Computed values

compound & symmetry & method & result \\
\hline
Rb3Tl3MgCl8 & No. 166 & r²SCAN+rVV10 & electron effective mass in the ab plane 1.6 m0; electron effective mass along c 1.1 m0 \\
orthorhombic Ba(H2PO4)2 & - & r2SCAN meta-GGA & elastic tensor component C44 11.7 GPa; elastic tensor component C55 21.6 GPa; elastic tensor component C66 21.0 GPa \\
Cs3Ag2HP4O14 & P-1 & r2SCAN meta-GGA & n(Cs 5p) per atom summed over filled states 6.0; band center ε_5p − E_VBM of occupied Cs states -6.36 eV; n(Ag 4d) per atom summed over filled states 9.4; band center ε_4d − E_VBM of occupied Ag states -2.88 eV; n(H 1s) per atom summed over filled states 0.4; band center ε_1s − E_VBM of occupied H states -8.50 eV \\
MnAl2Te4 & No. 82 & r²SCAN+rVV10 & nearest-neighbour bond length d(Al–Te) 2.63 angstrom; nearest-neighbour bond length d(Mn–Te) 2.73 angstrom \\
Ca2Ir2P & No. 15 & r2SCAN meta-GGA & volume-normalized absorption cross section of a small nanosphere in water (400–700 nm) 14 μm²/μm³; volume-normalized absorption cross section of a small nanosphere in water (700–1350 nm) 6.5 μm²/μm³ \\
Nb2C & Pnma & r2SCAN meta-GGA & R at λ = 450 nm 50 %; R at λ = 550 nm 52 %; R at λ = 633 nm 54 %; R at λ = 650 nm 54 % \\
Y4InSe3 & I4/mmm & r²SCAN+rVV10 & calculated Eg 0.00 eV \\
SbH4PO4F6 & No. 15 & r²SCAN+rVV10 shifted to the HSE06 gap & direct absorption onset at α = 1 μm⁻¹ 7.38 eV; calculated absorption onset energy minus bandgap 0.80 eV; direct absorption onset at α = 10 μm⁻¹ 8.27 eV; coefficient of direct absorption for 589 nm light 0.00 per μm; theoretical maximum power conversion efficiency of a 0.5 μm thick solar cell from direct absorption 0.0 % \\